4H-carborundum, P(C)-C(i) pair, 4H polytype, charge -1, C1 symmetry, local vibrational mode: the highest of 2, an asymmetric C-C-Si stretch
functional: PBEsol at r2SCAN's lattice
harmonic vibrational frequency: 1334 cm^-1

Si0.5Ge0.5(100)-(2×1), with one H on each dimer atom, etch step (*Ge)GeH3 + H(g) → *Ge• + GeH4(g) (H• breaking the last Ge-Ge back bond; once the site has reacted with 2 H2), lateral cell area of 1.22 nm²
functional: rev-vdW-DF2//r2SCAN+rVV10
remark: not checked against measurements; its electronic state is in doubt; one random arrangement of the alloy
reaction energy from the separated reactants to the adsorbed products, before desorption: -1.82 eV
reaction energy of the product desorption step: 0.24 eV

orthorhombic titanium monosilicide (TiSi) [Pnma, No. 62], suspended 0.56 nm diameter [010]-oriented nanowire, periodic Ti3Si3 cell of 6 atoms, current parallel to the wire, at 300 K
functional: r²SCAN
remark: not checked against measurements; magnetic here, unlike the bulk, perhaps spuriously
ballistic conductance for a Fermi level shift of -0.2 eV: 1.23 G₀
ballistic conductance for a Fermi level shift of -0.1 eV: 0.549 G₀
ballistic conductance for a Fermi level shift of +0.1 eV: 1.07 G₀
ballistic conductance for a Fermi level shift of +0.2 eV: 1.91 G₀

gas-phase dissociative ionization e⁻ + Ir(C5Me5)(C2H4) → Ir(C2H4) + C5Me5⁺ + 2 e⁻
functional: ωB97M-V//ωB97X-D3(BJ)
remark: not checked against measurements
0 K thermochemical limit for the reaction: 10.87 eV

(0001)-oriented wurtzite AlN between shorted (111)-oriented aluminum electrodes, 6-cation-plane slab, fcc Al epitaxially strained to the slab, atomically abrupt contacts, no domain walls
functional: r2SCAN+rVV10
remark: this method missed its lab check; the film is so thin that its interfaces distort its middle; an electrode reconstructed; includes any change in the interface's bonding
electron barrier with polarization pointing away from the electrode minus that with it pointing toward the electrode: -0.10 eV
change in electron Schottky barrier height on polarization reversal, scaled to a thick film (P away from minus toward the electrode): -0.10 eV
effective screening length: -0.003 Å

amorphous In-Ga-Zn oxide (In:Ga:Zn = 3:1:1), In atom (bonded to 5 O; 2.69 Å from the defect) at interstitial H (charge -1; as a hydroxyl; nearest metals Ga at 2.5 Å, In at 2.7 Å, In at 3.0 Å, In at 3.0 Å and In at 3.3 Å)
functional: r²SCAN
remark: not checked against measurements; a learned potential made the glass; it may ionize in a larger cell; metals trap two of the electrons, and in HSE06 such forms are almost never as stable as charge +1; includes a lasting rearrangement of the glass; without the cell's charged background, about 0.2 eV higher per unit of positive charge; with the core hole its sign may differ
initial-state indium 1s core-electron binding energy minus its mean value in the film without defects: 0.24 eV
In 1s BE shift (initial state only, same atom, defective minus pristine): -0.08 eV

nitrogen substituting for oxygen in amorphous In2O3, charge +1, as N bonded to an O, with O bonded to In at 2.09 Å, In at 2.29 Å, and N bonded to In at 2.17 Å, In at 2.18 Å, In at 2.34 Å
functional: r²SCAN
remark: a learned potential made the glass
O–N bond length: 1.538 Å
highest harmonic LVM wavenumber of the defect in a rigid host: 722 cm^-1
AIM charge q(O) of that atom: -0.90 e
AIM charge q(N) of that atom: -0.86 e

gas-phase dissociation GeMe2Cl2 → GeMe2Cl + Cl
functional: r2SCAN-D4//ωB97X-D3(BJ)
remark: not checked against measurements
bond dissociation energy (BDE) at 0 K: 4.22 eV

HfZrO4 [P-1], Si on O's site, an ordered alloy, on the 2i site with 1 Hf + 2 Zr + 1 O neighbours at a mean 2.20 Å
functional: HSE
remark: an unsure finite-size correction; the host's gap may be too narrow
transition level ε(6+/4+) measured from the VBM: 2.66 eV
transition level ε(6+/4+) measured down from the CBM: 2.79 eV

reaction of the SiO2 model cluster Si(OH)F2-OSiH3 with two molecules of HF in water that breaks the Si–O bond, explicit solvation by 3 extra waters, 1 molar etchant in preassociated form, associative channel
functional: B3LYP-D4/C-PCM
remark: this method missed its lab check
ΔG(lower → upper point) at T = 25 °C using the barrier-determining pair from ωB97M-V: 42.5 kJ/mol

melt-quenched amorphous InGaZnO4 (quench rate 3 K/ps), Ga atom (bonded to 4 O; 3.22 Å from the defect) at an O vacancy (charge 0; the missing O was bonded to 2 Ga and 1 Zn; nearest metals Zn at 1.4 Å, Ga at 1.6 Å, Ga at 2.6 Å, Ga at 3.2 Å and Zn at 3.5 Å)
functional: r²SCAN
remark: not checked against measurements; a learned potential made the glass; with the core hole its sign may differ
initial-state gallium 1s core-electron binding energy minus its mean value in the film without defects: -0.01 eV
Ga 1s BE shift (initial state only, same atom, defective minus pristine): -0.01 eV

bare (100) face of TiN, reaction Zr(NMe2)4 → C8H23N4Zr* + H* (by C-H scission, on the surface's metal atoms; Zr(NMe2)4 = tetrakis(dimethylamido)zirconium) at a full inhibitor layer of butanethiol (bound by BuSH → C4H9S* + ½ H2; 5.6 per nm²), cell footprint 1.78 nm², gas pressure set to 10 Pa
functional: transition-state theory on optB88-vdW//r2SCAN+rVV10
remark: not checked against measurements; from a constrained structure, not a true saddle; the inhibitors move aside, over an unknown barrier; the reference layer relaxed to a lower form; with estimated vibrations
activation energy of the reaction from the adsorbed state, from the local Arrhenius slope at 250 °C: 4.90 eV
lg(k/s⁻¹) for the reaction starting from the adsorbed state, 250 °C: -39.8
base-10 logarithm of the reactive sticking coefficient, 250 °C: -52.7